SrCo2Sb2 (I4/mmm), (100) surface, 8.6 Å film; PBEsol; E_surf: 1.00 J/m^2
PbSnSTe (010) surface (P2₁/m), 8.6 Å thin film; r²SCAN; E_vac − E_CBM: 3.47 eV
LaYInGa (110) surface (P4mm), 5.2 Å thin film; optPBE-vdW (remark: doubtful: it includes the strain energy of another functional's geometry); E_surf: 0.95 J/m^2
PtPd₁₂Bi₃ (P4/mmm); MS-B86bl; electronic density of states near the Fermi level (within about 0.4 eV): 0.787 states/eV per atom
Nb₂Mo₃Se₁₀ (Cm); BEEF-vdW; electronic density of states near the Fermi level (within about 0.4 eV): 0.324 states/eV per atom
NiAu₃ (P4/mmm), Ag replacing Au (next to 12 Au), 1 of 24 replaced; PBEsol; electronic density of states near the Fermi level (within about 0.4 eV): 0.905 states/eV per atom
Sc₃NbPd₁₂ (P4/mmm); r²SCAN; electronic density of states near the Fermi level (within about 0.4 eV): 0.387 states/eV per atom
InSbTe₄ (C2/m); PBEsol; elastic-constant Debye temperature TD: 128.0 K
AsSeCl (P3m1); HSE06+D3(BJ); B0: 35 GPa
Sn₂NiF₆ (101̄0) surface (P3̄), 15.2 Å thin film; HSE06; E_vac − E_CBM: 2.66 eV
Hf₆CN (P3̄1c); r²SCAN; electronic density of states near the Fermi level (within about 0.4 eV): 0.668 states/eV per atom
Sc5TiAs6 (C2/m), (010) surface, 17.0 Å film; r²SCAN; electronic density of states near the Fermi level (within about 0.2 eV): 0.255 states/eV per atom
Pd₅Cu₂Sb (C2/m), neutral Cu vacancy, supercell of 32 atoms; r²SCAN; electronic density of states near the Fermi level (within about 0.4 eV): 0.392 states/eV per atom
Pb3Zn2S2Te3 (Cm), (010) surface, 6.1 Å film; r²SCAN; E_surf: 0.38 J/m^2
Li₂HfCl₆ (R3̄), two-dimensional crystal, layer count 3; HISS; valence band maximum below the vacuum level: 9.64 eV
Zr₅Ti₄Ir₄ (I4/m); HSE12; computed VBM–CBM gap: 0.00 eV
BaAuSn (112̄0) surface (P6̄m2), 4.9 Å thin film; PBEsol; vacuum work function: 3.37 eV
Ta₃Mo₄Cr (P4/mmm); PBEsol (remark: without LO-TO splitting); highest optical phonon frequency at Γ: 304 cm^-1
TiV₂Ir (110) surface (Ama2), 3.9 Å thin film; PBEsol; electronic density of states near the Fermi level (within about 0.2 eV): 1.457 states/eV per atom
ordered Hf₀.₈Zr₀.₂Fe (110) surface (P4/mmm), 8.8 Å thin film; PBEsol; E_surf: 2.43 J/m^2
TaNbS4 (I41md); HSE06; computed VBM–CBM gap: 0.00 eV
YCu4Ga2 (I4/mmm); SevenNet-l3i5 (machine-learned potential); mean atomic volume: 15.1 A^3/atom
BaZrGeO5 (C2/c), neutral Ba vacancy, 32-atom cell; r²SCAN; average outward displacement of the defect's nearest neighbors: 0.055 Å; maximum atomic displacement in the host lattice: 0.355 Å
Ca2Pt3CuAl4 (C222), Ni substituting for Al (site 1 of 3), 1 in 12; r²SCAN; electronic density of states near the Fermi level (within about 0.4 eV): 0.466 states/eV per atom
Sr₃Bi₂ (R3̄c), Sb replacing Bi, 1 of 12 replaced; TPSSh; computed max. energy gap near EF: 1.080 eV; computed occupied-unoccupied gap: 1.080 eV
MgGa₂Al₂ (100) surface (I4/mmm), 6.2 Å thin film; HSE06 (remark: doubtful); vacuum work function: 4.44 eV
Y4InSe3 (I4/mmm), (100) surface, 14.5 Å film; BEEF-vdW (remark: doubtful: it includes the strain energy of another functional's geometry); E_surf: 0.61 J/m^2
CaPtSiGe₂ (I4mm), La replacing Ca, 10% La-doped; r²SCAN (remark: doubtful: the k-mesh, or the interpolation on it, may be too coarse); a-axis length: 4.403 Å; lattice parameter c: 9.832 Å
1T-TiTe2 (P-3m1), Sc substituting for Ti, 1 in 9; OFR2; electronic density of states near the Fermi level (within about 0.4 eV): 0.409 states/eV per atom
Cs₂Pt₃Te₄ (110) surface (Fmmm), 12.1 Å thin film; HSEsol; vacuum work function: 4.08 eV
Ir₇Cu (Fm3̄m), Li replacing Cu, 1 of 4 replaced; BLYP (remark: doubtful: it includes the strain energy of another functional's geometry); substitution energy E_sub: -1.65 eV
ZnPSeS₂, two-dimensional crystal; HISS; computed max. energy gap near EF: 3.595 eV; computed occupied-unoccupied gap: 3.595 eV